| Crystal | Case | Theory | Remark | Stable charge state at the a-In3GaZn2O8 VBM [e] | Stable charge state at the CBM of amorphous In3GaZn2O8 [e] |
|---|---|---|---|---|---|
| near-interfacial V_O defect with one N atom added, a-HfO2 on a-In3GaZn2O8 | within non-crystalline In3GaZn2O8, 6.4 Å from interface no. 1 | HSE06 hybrid DFT | one site in one model; shallow levels aren't counted; includes a wider rearrangement of the stack | 3 | -1 |